{"formula": "monoclinic ThVO₄", "sg": "P2₁/c, No. 14", "xc": "HSE06", "theoretical band gap Eg [eV]": 2.6}
{"formula": "monoclinic BaY₂WTe₆", "sg": "Cm, No. 8", "xc": "r²SCAN", "formation energy [eV per atom]": -1.2}
{"formula": "Cu2HfS3", "sg": "Cmc21", "case": "no spin", "xc": "r2SCAN+rVV10", "formation energy [eV per atom]": -1.0}
{"formula": "Fe7Pt4Ga", "sg": "Pmmm", "xc": "r²SCAN", "atomic volume [Å3/atom]": 14}